{"compound": "Zr₂CuAsP", "space_group": "P3m1, trigonal", "system": "P = 7.5 GPa", "method": "PBEsol", "V/N [A^3/atom]": 16.0}